Simulation summary

ωB97M-V//ωB97X-D3(BJ) predicts that gaseous VPhCl3 (name: trichloro(phenyl)vanadium) has a weight of V-centered 3d orbitals in the vertical-ionization hole orbital of 78 %, a weight of Cl-centered 3p orbitals in the vertical-ionization hole orbital of 18 % and a r_rms (ionized orbital, vertical ionization) of 1.3 Å.